Calculations on the (010) surface of CuBiO2 (space group C2/m) (9.0 Å film) with HSE yield an electron affinity χ of 2.9 eV. With HISS, we obtain for the (110) surface of NaCuC2 (space group P4/mmm) (15.8 Å film) an electron affinity χ of 3.6 eV. With r²SCAN, we obtain for a (100)-oriented surface of Mg3SnSe4 (space group I-42m, tetragonal) (15.4 Å thin film) an electron affinity χ of 5.5 eV. With r²SCAN, we obtain for a (010)-oriented surface of MgZn2S2Te (space group Imm2, orthorhombic) (10.2 Å thin film) an electron affinity χ of 3.6 eV. Calculations on a (010)-oriented surface of Sr2CeO4 (space group Pbam, orthorhombic) (10.3 Å thin film) with GGA-PBEsol yield an electron affinity χ of 1.9 eV. Calculations on the (010) surface of In3SbS6 (space group P21/m) (7.7 Å film) with DFT-LDA yield an electron affinity χ of 4.4 eV. Calculations on a (110)-oriented surface of CsNa2Bi (space group Fm-3m, cubic) (5.7 Å thin film) with GGA-PBEsol yield an electron affinity χ of 2.0 eV. With HSE, we obtain for a (11-20)-oriented surface of SrAg2Te2 (space group P-3m1, trigonal) (6.9 Å thin film) an electron affinity χ of 2.8 eV. With HSE, we obtain for a (100)-oriented surface of BaSrCdPBi (space group Cmc2_1, orthorhombic) (9.2 Å thin film) an electron affinity χ of 2.8 eV. Calculations on the (11-20) surface of CaAl2Si2-type BaMg2As2 (space group P-3m1) (11.2 Å film) with r2SCAN+rVV10 yield an electron affinity χ of 2.7 eV. Calculations on a (11-20)-oriented surface of RbScGeCl6 (space group P312, trigonal) (10.0 Å thin film) with GGA-PBEsol yield an electron affinity χ of 3.5 eV. With GGA-PBEsol, we obtain for the (100) surface of Ba2OHI (space group C2/m) (18.2 Å film) an electron affinity χ of 1.5 eV. Calculations on a (11-20)-oriented surface of ordered LaAs0.5Sb0.5 (space group P6_3/mmc, hexagonal) (8.8 Å thin film) with GGA-PBEsol yield an electron affinity χ of 3.1 eV. Calculations on a free-standing 2D crystal of GaAlS3 (space group Cmc2_1, orthorhombic) (2-layer-thick film) with DFT-LDA yield an electron affinity χ of 4.2 eV. With DFT-LDA, we obtain for a sheet of Ca2MnBr6 (space group C2/m) (1 layer) an electron affinity χ of 4.5 eV. Calculations on the (100) surface of Si2CGe (space group C2) (12.0 Å film) with r²SCAN yield an electron affinity χ of 4.7 eV. Calculations on a (010)-oriented surface of Ca2ZrSnS6 (space group P2_1/c, monoclinic) (7.0 Å thin film) with PBE0@PBE yield an electron affinity χ of 4.0 eV. Calculations on a (100)-oriented surface of TeSe5 (space group C2, monoclinic) (5.3 Å thin film) with HSE06@PBE yield an electron affinity χ of 5.2 eV. With HSEsol, we obtain for a (010)-oriented surface of CaAuBiSe3 (space group P2_1/m, monoclinic) (6.0 Å thin film) an electron affinity χ of 3.0 eV. Calculations on a free-standing 2D crystal of Li2H6PtO6 (space group P-3, trigonal) (2-layer-thick film) with rev-vdW-DF2 yield an electron affinity χ of 1.9 eV. Calculations on a (110)-oriented surface of RhSbO4 (space group I4_1md, tetragonal) (11.6 Å thin film) with HSE yield an electron affinity χ of 5.3 eV. With HSE, we obtain for a (11-20)-oriented surface of Cs3RbK2Sb2 (space group P3m1, trigonal) (9.2 Å thin film) an electron affinity χ of 2.2 eV. Calculations on a (100)-oriented surface of RbBaBr3 (space group Pmmn, orthorhombic) (4.9 Å thin film) with PBEsol+D3(BJ) yield an electron affinity χ of 1.4 eV. Calculations on a (11-20)-oriented surface of La2FeSnO6 (space group R-3, rhombohedral) (5.8 Å thin film) with HSEsol (remark: not the ground state) yield an electron affinity χ of 3.8 eV.